With r2SCAN, we obtain for cubic LiCaSb (F4̄3m, cubic) a V/N of 29.9 A^3/atom.

Calculations on Gd2Hf5B10C3 (Cmmm) with r2SCAN yield a V/N of 11.0 A^3/atom.

Calculations on tetragonal La₂PdH₂O₂ (I4/mmm, tetragonal) with r2SCAN yield a V/N of 16.0 A^3/atom.

With r2SCAN, we obtain for rhombohedral BaSrPI (R3̄m, rhombohedral) a V/N of 37.7 A^3/atom.